DFT results

With DFT-PBE, we obtain for a sheet of PbGeCTe (+1% biaxial strain in its plane) (remark: doubtful) a vacuum work function of 3.26 eV. With HSE06@PBE, we obtain for Ta3SbN4O4 in Cm a computed E_g of 3.44 eV. With r2SCAN+D3(BJ), we obtain for InGa2P3 in I-4m2 a cell volume per atom of 21.7 A^3/atom. With DFT-PBE, we obtain for Sr2CuO3 in Immm (on the lattice of Ca2CuO3) an electronic DOS in a window of about ±0.2 eV centered on the Fermi energy of 0.110 states/eV per atom.